DFT-r2SCAN run on 6H-BTO, W_Ti center (site 1 of 2), sublattice concentration 1/6 finished: lattice parameter a = 5.742 Å, unit cell dimension c = 13.99 Å, mean dopant–neighbour distance over the 6 closest atoms = 1.969 Å, volume change per atom = 0.801 %
DFT-r2SCAN run on (11-20)-oriented C2 Ga1 Ge1 V4 surface [P-6m2], 4.4 Å thick film finished: surface formation energy = 2.51 J/m²
DFT-r2SCAN run on F1 Na3 Po1 [Pm-3m], neutral V_F center, 40-atom simulation cell finished: average outward relaxation of the first-neighbor shell around the defect = 0.100 Å, greatest distance moved by any host atom = 0.100 Å
DFT-r2SCAN run on Al3 Au1 Hf1 Ni1 Pt1 Zr2 [Imm2] finished: calculated band gap = 0.00 eV